DFT-LDA run on HfZr7O16 (P1) (remark: doubtful: it includes the strain energy of another functional's geometry) finished: energy of mixing ΔE_mix (reference states: HfO₂ and ZrO₂, both in space group Pbca) = 0.181 meV per atom